K2Eu2BiSb [P4mm] by r2SCAN+rVV10 shifted to the HSE06 gap -> long-wavelength index of refraction 2.54, electronic contribution to the dielectric constant 6.47, index of refraction at 589 nm 2.27, double refraction at long wavelengths 0.220, Δn(589 nm) 0.292, direct-transition absorption onset at α = 1 × 10⁴ cm⁻¹ 1.47 eV
LaMnAlGe<sub>2</sub> [I-4m2] by r²SCAN -> average La Bader charge 1.42 e, average Mn Bader charge 0.40 e, average Al Bader charge 1.47 e, average Ge Bader charge -1.65 e